Simulation summary

Crystal	Symmetry	Case	Functional	Result
hcp iron	P6$_{3}$/mmc, #194	substitutional Zr impurity (Zr$_\text{Fe}$), sublattice concentration 1/36	r²SCAN	average DOS within approximately ±0.4 eV of the Fermi level 1.002 states/eV per atom; spin polarization near E$_{F}$ -69.86 %; largest on-site spin moment 2.706 Bohr magnetons
hafnium niobium carbide Hf$_{4}$NbC$_{5}$	R-3m, #166	P incorporated on the C sublattice (P$_\text{C}$) (site 3 of 3), sublattice concentration 1/20	mBEEF	average DOS within approximately ±0.4 eV of the Fermi level 0.205 states/eV per atom
intermetallic Ca$_{2}$Pd$_{3}$AuAl$_{4}$	P-4m2, #115	-	r²SCAN+SOC	average DOS within approximately ±0.4 eV of the Fermi level 0.466 states/eV per atom
zirconium germanide Zr$_{3}$Ge	P1, #1	neutral native Zr interstitial (Zr$_\text{i}$), supercell of 32 atoms, under zirconium-rich conditions	r²SCAN	ΔE$_{f}$ 3.27 eV